First-principles data

MACE-MPA-0 (machine-learned potential) predicts that Y₂NiN₂ (No. 139) has a C44 of 57.39 GPa, a polycrystalline Poisson's ratio ν (Hill average) of 0.267, an aggregate compressional wave velocity V_P of 6.458 km s⁻¹, a polycrystalline shear wave velocity of 3.642 km s⁻¹ and a Debye temperature from elastic constants of 496.0 K.
r2SCAN predicts that a P-on-Se substitution (P_{Se}) in Cu₃AsSe₄ (No. 215) (12.5% P doping) has an a of 5.511 Å, a mean dopant–neighbour distance over the 4 closest atoms of 2.251 Å and a change in average atomic volume of -2.467 %.
Measurements on Cu2CdSnSe4 (I-42m) find a band gap of 0.96 eV (tetragonal). PBE0 gives stannite Cu2CdSnSe4 (I-42m) a calculated largest eigenvalue gap in the neighborhood of the Fermi level of 1.313 eV and a calculated HOMO-LUMO energy gap ΔE_HL of 1.313 eV.
r2SCAN gives a Sr-on-Eu substitution (Sr_{Eu}) in KEuPdO₃ (No. 12) (sublattice concentration 1/6) (remark: doubtful: the cell isn't fully relaxed) a substitution energy of 1.56 eV.
SCAN predicts that the neutral Sr self-interstitial (Srᵢ) in SrCa₈Pd₆ (No. 148) (30-atom supercell, referenced to the pure elements) (remark: doubtful: it includes the strain energy of another functional's geometry) has an energy of formation of 0.39 eV.
r2SCAN predicts that PtPd2Ag3 (P-3m1) has a formation energy from the elements of -0.04 eV atom⁻¹.
PBEsol gives the (110) MnIr₂Al₃ surface (No. 123) (8.3 Å thick layer) a net magnetic moment μ of 0.41 μ_B/atom.
AM05 predicts that the (101) scheelite-type sodium perrhenate surface (9.8 Å thick layer) has an E_vac − E_CBM of 3.17 eV.
optB88-vdW predicts that neutral Zr on the Mn site (Zr_{Mn}) in MnZrO₃ (No. 161) (40-atom supercell, referenced to the pure elements) (remark: doubtful: it includes the strain energy of another functional's geometry) has an energy of formation of -1.58 eV.
HSE06 gives the (101̄0) Mg₃Y₃Au₂Cu surface (No. 189) (19.6 Å thick layer) a work function φ of 3.20 eV.
PBEsol gives a Ru-on-Ir substitution (Ru_{Ir}) (5-fold site) in Ir₅Ge₇ (No. 107) (sublattice concentration 1/15) a D(E) averaged from about 0.4 eV below to about 0.4 eV above E_F of 0.408 states/eV per atom.
HSE06 gives the (010) Pd₆AuZn₂ surface (No. 69) (10.9 Å thick layer) a D(E) averaged from about 0.2 eV below to about 0.2 eV above E_F of 0.343 states/eV per atom.
PET-MAD-S 1.6 (machine-learned potential) gives a neutral Au interstitial in BaMg2Au2 (I4/mmm) (25-atom cell, from the pure elements) an energy of formation of 0.79 eV.
PBEsol gives an As-on-Si substitution (As_{Si}) in anticotunnite magnesium silicide (sublattice concentration 1/16) a substitution energy of -1.22 eV.
r2SCAN predicts that Sc₅CuZn₄ (No. 123) has an a of 3.307 Å and a lattice parameter c of 16.62 Å.
r2SCAN predicts that SnGe₂Se₂Te (No. 156) has an a of 4.106 Å and a lattice parameter c of 21.89 Å.